Q: What does r²SCAN+D3(BJ)-ATM give for intermetallic CaYCu₂Ga₄ (Amm2, #38)?
A: The volume is 17.5 Å³/atom.

Task: estimate the N12 result for intermetallic CaPd₄Zn₂ (I4/mmm, #139).
Answer: volume 16.3 Å³/atom